DFT results

SiF4 (space group C2/c) was studied in DFT (LDA), where its calculated VBM–CBM gap equals 7.64 eV.

When S (Fddd) is measured, the band gap is 2.65 eV (298 K). S (space group P21/c) was studied in r2SCAN+D4, where its calculated VBM–CBM gap equals 2.52 eV.

Within LAK, Cr6Al2O (space group P-3m1) (remark: doubtful: it includes the strain energy of another functional's geometry) is found to have an E_form of 0.17 eV atom⁻¹.

RbAsBr4 (space group C2) was studied in DSH, where its calculated VBM–CBM gap equals 4.41 eV.